First-principles data

We ran r²SCAN on the (11-20) surface of BaCu in R-3m (8.7 Å film) and found that its calculated electronic band gap is 0.00 eV.